Simulation summary

1. a-InGaZnO4 (cooling rate 270 K/ps), O atom (of a hydroxyl; neighbours In at 2.18 Å (which has 6 O), In at 2.23 Å (6 O); H at 0.992 Å; 0.99 Å from the defect) at interstitial H (charge -1; as a hydroxyl; nearest metals Zn at 2.6 Å, In at 2.6 Å, In at 2.7 Å, Ga at 3.0 Å and In at 3.4 Å): r2SCAN ΔSCF (remark: a learned potential made the glass; metals trap two of the electrons, and in HSE06 such forms are almost never as stable as charge +1; without the cell's charged background, about 0.2 eV higher per unit of positive charge) O 1s core-level binding energy shift relative to the O average in the defect-free film 0.24 eV